[HSE06+D3(BJ)] Sb3GaSe2S2Te2 (Cm) (remark: doubtful: it includes the strain energy of another functional's geometry): mixing enthalpy with respect to Cm Sb3GaSe4Te2 and Cm Sb3GaS4Te2 = -4.358 meV atom⁻¹